Simulation summary

We ran HSE06+D3 on Y2Te3 in #166 and found that its calculated lowest direct bandgap is 2.03 eV, its calculated band-gap energy (incl. SOC) is 0.95 eV, its mass per unit volume is 5.78 g/cc and its decomposition energy (negative if stable) is 110 meV/atom.

When Al8CO4N4 in #143 is calculated with HSE06 hybrid DFT, the calculated lowest direct bandgap is 4.68 eV.